hybrid DFT (HSE06) predicts that a neutral Cd vacancy in KAgCdS2 (P2/c) (30-atom cell, from the pure elements) has a formation energy of 2.75 eV.